First-principles data

HSE06+BSE gives RbBrI6 [R-3m] (remark: doubtful) a median photon energy of the optical transitions of 2.576 eV.